r2SCAN+rVV10 gives the Mn-Fe-Ir compound MnFe₁₁Ir₄ in No. 221 a net magnetization of 2.44 Bohr magnetons per atom.

DFT-PBEsol predicts that CsMnBr₃ (cesium manganese bromide) in No. 194 ((0001) plane strained biaxially by +2%, remaining dimensions unchanged) (remark: not the ground state) has an average nearest-neighbor distance of 2.897 Å, a d_min(Mn–first shell) of 2.659 Å and a longest Mn bond length in the first coordination shell of 2.659 Å.